Calculations on gaseous InClI (name: chloroiodoindium) with binary-encounter-Bethe (BEB) theory on Hartree-Fock orbitals with an ωB97M-V threshold (remark: this method missed its lab check) yield a peak total electron-impact ionisation cross-section of 12.2 Å².

With r²SCAN+rVV10, we obtain for a single Sn atom adsorbed on 4H-SiC(0001) whose top-layer Si atoms each carry one H a closest H separation at the energetically most favourable adsorption site of 2.07 Å, an adatom height at the lowest-energy site, relative to the outermost atom of the clean surface of 2.05 Å, an atoms-in-molecules (AIM) charge at the lowest-energy site of 0.04 e and an abs(μ_spin) on the adatom (Hirshfeld, lowest site) of 1.70 Bohr magnetons.

With HSE, we obtain for Al on Zr's site next to Cl on O's site in monoclinic ZrO2 (P21/c) (charge +1, spin 1/2, on the O site with 3 Zr at a mean 2.09 Å, about C1 symmetry, nucleus: Zr with 7 O at 2.01 to 2.41 Å, 2.17 Å from the atom with the most spin) (remark: this charge is never the stable one; the isotropic part lacks core polarization) an anisotropic component (A∥ − A_iso)/2 of the ⁹¹Zr hyperfine tensor of -0.44 MHz.

Calculations on a C atom (bonded to H and 2 C; one of 3 alike) of intact adsorbed HfCp(NMe2)3 on hydroxylated (001) face of monoclinic-phase HfO2 bearing 7.6 bridging OH groups per square nanometer (coverage 0.95 per nm²) with r²SCAN ΔSCF on r²SCAN+rVV10 geometries (remark: its lab check passed, but had no case like this; partly dissociated, with a bond stretched by over 18%; at best metastable, as a reacted form is lower) yield an E_B(C 1s) (adsorbate-free surface E_vac = 0, calibrated to one experimental line) of 288.43 eV.

Calculations on the reaction Si-H* + SiH2(NHtBu)2 → Si-SiH2(NHtBu)* + tBuNH2 (ligand exchange on a hydrogen-ended surface) on H:Si(100)-2×1 with both atoms of every dimer singly terminated (1.18 nm² cell) with r²SCAN+rVV10 (remark: not checked against measurements) yield a ΔE_ads of the pre-reaction complex (negative when bound) of -0.56 eV, an E(separated products) − E(separated reactants) of 0.24 eV, an E_rxn at the preferred site among those considered (non-interacting reactants to non-interacting products) of 0.16 eV, an energy of the adsorbed products relative to the separated reactants, prior to desorption of -0.07 eV and a desorption energy of the gas-phase product of 0.31 eV.

With RPBE ΔSCF on r²SCAN+rVV10 geometries, we obtain for a surface Mo atom (bonded to 10 Mo, and to Cl and W of the adsorbate; level with the adsorbate-free surface's top heavy atom; one of 2 alike) beside intact adsorbed WCl5 on bare Mo(110) slab (coverage 0.89 per nm²) (remark: its lab check passed, but had no case like this; at best metastable, as a reacted form is lower) a Mo 3d5/2 BE (vs. E_F, one-point calibration to experiment) of 227.60 eV and a Mo 3d5/2 BE shift from the substrate signal of -0.29 eV.

With DD-PBE0, we obtain for Cl occupying the oxygen site in amorphous 1:3:2 In-Ga-Zn oxide (at an O site originally bonded to Ga at 1.84 Å, Ga at 1.85 Å, Zn at 1.99 Å) (remark: a learned potential made the glass; not checked against measurements; one site in one model) a Fermi level, counted upwards from the conduction band minimum, at which the ion takes two electrons and parts into a neutral O vacancy and a distant ion (charge +1) of -0.35 eV.

With HSE06-D3(BJ)//r²SCAN+rVV10, we obtain for the reaction Hf(acac)4* → Hf vacancy + Hf(acac)4(g) at a top Hf atom (originally bonded to 6 F) on (-111)-oriented HfF4 surface (1.78 nm² cell) (remark: not checked against measurements; a state may be metastable; crowded by its periodic images) an energy required for desorption of the etch product of 3.11 eV.

With LAK on r²SCAN geometries, we obtain for an O atom (bonded to 4 In at 2.06 to 2.39 Å) in a-In2O3 (defect-free, quenched sample 6) (remark: such values missed their lab check; a learned potential made the glass) a C_Q(¹⁷O) of -1.46 MHz.

With B3LYP-D4/C-PCM, we obtain for the first transition state (TS1) along the pathway by which H3PO4 breaks the Al–O bond of Al(OH)2(H2O)-OAl(OH)2(H2O) (a cluster representing Al2O3) in water (3 further explicit waters, etchant at 1 mol/L, a path on which the metal first binds the new group; at this point: Al-O forms) a magnitude of the imaginary vibrational frequency of 118 cm-1 and an aluminum–oxygen separation along the forming bond of 2.492 Å.

With harmonic transition-state theory on r²SCAN+rVV10//rev-vdW-DF2, we obtain for the reaction CH3CH* → CH3* + CH* on Si/Ti-terminated C54-TiSi2(131) (axes a < b < c) (remark: the same calculation in rev-vdW-DF2 missed its lab check on barriers) a log10(k_1/s⁻¹), forward step, T = 200 °C of -0.9, a log10(k_1/s⁻¹), forward step, T = 300 °C of 1.6, a log10(k_1/s⁻¹), forward step, T = 400 °C of 3.4 and a common logarithm of the rate constant of the back reaction in s⁻¹ per site, at 300 °C and unit coverages of 1.0.

With HSE06 on r²SCAN geometries, we obtain for a Ga atom (neighbours O at 1.86, 1.91, 2.02 and 2.07 Å; nearest metal Ga at 2.82 Å; 1.81 Å from the defect) with the most spin in its sphere at an O vacancy with one H 3.3 Å away (charge 0; as H on metal; the missing O was bonded to 3 Ga; the metals nearest to the vacant site are Ga at 1.4 Å, Ga at 1.8 Å, Ga at 2.2 Å, Ga at 3.2 Å and Ga at 3.6 Å) in amorphous In-Ga oxide (In:Ga = 1:5) (remark: a learned potential made the glass; this form is never the stable one in HSE06) a s-channel spin population in the atom's projector augmented-wave sphere of 0.095 electrons, an α minus β p-electron population in the atom's PAW sphere of 0.098 electrons and a spin-up minus spin-down d occupation in the atom's PAW sphere of 0.014 electrons.

With DLPNO-CCSD(T)/CBS//B3LYP-D4 plus ωB97M-V/SMD solvation, we obtain for the aqueous cleavage of the Si-C bond of SiF3-CH=CH2 (a cluster model of a low-k film, as made or after a plasma) by HF2⁻ (3 further explicit waters, etchant at 1 mol/L, associative path) (remark: this method missed its lab check) a ΔG‡ at 25 °C (maximum rise in G from the reactants or any prior minimum) of 93.9 kJ mol⁻¹ and a log10 of the Eyring rate constant per bond (s⁻¹) at 25 °C and 1 M etchant of -3.7.

With r²SCAN with semicore states, we obtain for an O atom (bonded to 2 In and 1 Ga at 1.84 to 2.09 Å) in In-Ga-O in the amorphous phase (In:Ga at. ratio 1:2) (defect-free, quenched sample 3) (remark: such values missed their lab check; a learned potential made the glass) a C_Q(¹⁷O) of 4.95 MHz.

With ωB97X-D3(BJ), we obtain for the transition state of the gas-phase ligand exchange Sc(Me-amd)Cp2 + Si2H6 → ScHCp2 + CH3NC(CH3)N(CH3)SiH2SiH3 (singlet path, step 2 of 2; Me-amd: N,N'-dimethylacetamidinate) a magnitude of the imaginary vibrational frequency of 81 cm-1, a Sc–Si bond length (additional bond between the reactants) of 3.24 Å, a Mayer bond order (MBO) of the additional Sc–Si bond linking the reactants of 0.19 and a sum of Hirshfeld charges on the atoms of the first reactant of 0.22 e.

Calculations on gaseous GaMe(OEt) (name: ethoxo(methyl)gallium) with binary-encounter-Bethe (BEB) theory on G0W0 levels//ωB97X-D3(BJ) (remark: not checked against measurements) yield a total EI cross section (8 eV) of 0.0401 Å², a total EI cross section (10 eV) of 0.289 Å², a total EI cross section (12 eV) of 0.851 Å², a total EI cross section (15 eV) of 2.24 Å², a total EI cross section (20 eV) of 5.38 Å² and a total EI cross section (30 eV) of 9.81 Å².